Calculated properties

| Formula | Symmetry | Functional | Calculated band gap [eV] |
|---|---|---|---|
| Ti₅S₄ | No. 87 | LAK | 0.00 |